First-principles data

Ge$_3$Sn$_2$SiN$_8$ (Pm, no. 6) by PET-OMat-S+D3(BJ) (machine-learned potential) (remark: doubtful: the cell and its end members may not have kept one structure) => energy of mixing from Ge3Si3N8 and Ge3Sn3N8 in the P-6 structure 51.94 meV/atom